Simulation summary

PBEsol0 gives Cs4MgCdGe2 (space group C2/m, #12) (same cell size and shape as Cs4MgCdPb2) a calculated band gap of 0.80 eV. HSE06 gives YCoMn (space group Pmma, #51) a calculated band gap of 0.00 eV. HSE06 gives TaRuCo (space group P63/mmc, #194) a calculated band gap of 0.00 eV. PBEsol gives Hf3NbRh12 (space group Im-3m, #229) a calculated band gap of 0.00 eV.